Simulation summary

Crystal & Space group & Case & Functional & E_vac − E_VBM [eV] & observed \\
\hline
Ga5Li3N6(11-20) slab & R3m, No. 160 & - & r²SCAN & 4.19 & - \\
Al5AsP4(510) slab & Cmc21, No. 36 & - & r²SCAN & 5.83 & - \\
BaSi4O9(010) slab & Pbcm, No. 57 & - & r²SCAN & 5.24 & - \\
CaCl2(111) slab & Pa-3, No. 205 & - & r²SCAN+rVV10 & 7.97 & - \\
GaTlI4(011) slab & P21/c, No. 14 & - & r²SCAN+rVV10 & 6.56 & - \\
AgInSnSe2S2 & Imma & (001) surface & r²SCAN+rVV10 & 5.60 & - \\
HgZnSn2P4 & I-4 & (100) surface & r²SCAN & 5.34 & - \\
RbTaN2 & P4/nmm & (001) surface & r²SCAN+rVV10 & 2.49 & - \\
MgCa2Te3(10-1) slab & C2/m, No. 12 & - & r²SCAN+rVV10 & 5.00 & - \\
V5Cr2Al5O18(01-14) slab & P-3, No. 147 & - & r²SCAN & 4.18 & - \\
TiO2(411) slab & Pbca, No. 61 & - & r²SCAN & 7.52 & TiO2 (anatase, I41/amd): ionisation energy 7.3 eV (valence band maximum relative to vacuum) \\
Ti3Ca4O10(001) slab & Pbca, No. 61 & - & r²SCAN & 4.57 & - \\
cristobalite-type BAsO4(100) slab & I-4, No. 82 & - & r²SCAN & 9.03 & - \\
SnPbCa2Si2O10(110) slab & P-1, No. 2 & - & r²SCAN & 6.94 & - \\
FeAsO4(010) slab & Pnma, No. 62 & - & r²SCAN+U+rVV10 & 8.30 & - \\
CuZrTiO5 & P212121 & (103) surface & r²SCAN+U+rVV10 & 6.40 & - \\